ScGeBiTe4 in R3m by LDA → conduction-band effective mass 0.43 m_0
cubic SnTlCsCl<sub>6</sub> in F-43m by LDA → conduction-band effective mass 0.34 m_0
Cd3F2BrCl3 in Fmm2 by GGA-PBE → conduction-band effective mass 0.32 m_0
hexagonal ordered GaTe<sub>0.5</sub>Se<sub>0.5</sub> in P6<sub>3</sub>mc, two-dimensional structure, 2 layers by LDA (remark: doubtful) → conduction-band effective mass 0.13 m_0
rhombohedral KO<sub>3</sub>Br in R3m by LDA → conduction-band effective mass 0.52 m_0
rhombohedral Sb<sub>2</sub>S<sub>3</sub> in R-3m, two-dimensional structure, 3 layers by optB88-vdW → conduction-band effective mass 0.15 m_0
CdZn3O4 in Amm2 by GGA-PBEsol (remark: doubtful: the gap is so narrow that the bands may be inverted) → conduction-band effective mass 0.09 m_0
monoclinic Li<sub>4</sub>H<sub>8</sub>O<sub>4</sub>Br<sub>3</sub>Cl in Pm by GGA-PBEsol → conduction-band effective mass 0.39 m_0
monoclinic BiSbTe<sub>3</sub> in P2/m, two-dimensional structure, 1 layer by PBE+D3(BJ) → conduction-band effective mass 0.10 m_0
monoclinic ordered InSe<sub>0.5</sub>S<sub>0.5</sub> in Cm, two-dimensional structure, 2 layers by vdW-DF-cx → conduction-band effective mass 0.18 m_0
rhombohedral Nb<sub>3</sub>TaLi<sub>2</sub>Na<sub>2</sub>O<sub>12</sub> in R3 by GGA-PBE → conduction-band effective mass 1.29 m_0
tetragonal ordered Zn<sub>0.25</sub>Cd<sub>0.75</sub>Se in I-42m, two-dimensional structure, 2 layers by PBE+D3(BJ) → conduction-band effective mass 0.23 m_0
monoclinic Hf<sub>3</sub>S<sub>4</sub>Se<sub>2</sub> in C2/m, two-dimensional structure, 1 layer by PBE+D3(BJ) (remark: doubtful) → conduction-band effective mass 0.39 m_0
monoclinic ZrHf<sub>2</sub>S<sub>4</sub>TeSe in Cm by PBE+D3(BJ) (remark: doubtful) → conduction-band effective mass 0.52 m_0
monoclinic Al<sub>2</sub>LiNaO<sub>4</sub> in C2/m by PBE+D2 → conduction-band effective mass 0.44 m_0
BiPTa2O4S4 in Cm, sheet, 1 layer by GGA-PBE → conduction-band effective mass 0.66 m_0